RbLi₂BiCl₆ (R-3, #148); DFT-LDA (remark: doubtful: it includes the strain energy of another functional's geometry); formation enthalpy: -1.70 eV/atom
ordered Ba₀.₂₅Sr₀.₇₅InP (I4mm, #107); SCAN+rVV10 (remark: doubtful: it includes the strain energy of another functional's geometry); formation enthalpy: -0.85 eV/atom
HfFeRhAl (F-43m, #216); r²SCAN (remark: doubtful: it includes the strain energy of another functional's geometry); formation enthalpy: -0.70 eV/atom
Pd₃Au₄ (Immm, #71); HSE (remark: doubtful: it includes the strain energy of another functional's geometry); formation enthalpy: -0.13 eV/atom
Pt₂Ni₂CuRu₃ (I4mm, #107); rVV10 (remark: doubtful: it includes the strain energy of another functional's geometry); formation enthalpy: 0.17 eV/atom
TeAsCl (P6₃mc, #186); r2SCAN+D3(BJ); formation enthalpy: -0.39 eV/atom
cubic BAs (F-43m, #216); GGA-PBEsol; formation enthalpy: -0.03 eV/atom
Ta₃Mo₄Cr (P4/mmm, #123); r²SCAN; formation enthalpy: -0.07 eV/atom
AuIn4Sb (R-3m); r²SCAN; formation enthalpy: -0.13 eV/atom
Mg₃Tl₄Al₂ (C2/m, #12); GGA-PBEsol; formation enthalpy: 0.08 eV/atom
CrMnAl (I4mm, #107); MS1 (remark: doubtful: it includes the strain energy of another functional's geometry); formation enthalpy: -0.10 eV/atom
Sr₃IrC₃P₂N (Pm, #6); N12; formation enthalpy: -0.25 eV/atom
Al₂In₄N₄SbP (Cm, #8); BEEF-vdW; formation enthalpy: -0.11 eV/atom
MgAg2SiS4 (I-42m); MACE-MPA-0+D3(BJ) (machine-learned potential); formation enthalpy: -0.70 eV/atom
InGa₂Te₃ (Cm, #8); PET-OMat-S+D3(BJ) (machine-learned potential); formation enthalpy: -0.30 eV/atom
Nb₃Rh₇ (C2/m, #12); SevenNet-0 (machine-learned potential); formation enthalpy: -0.50 eV/atom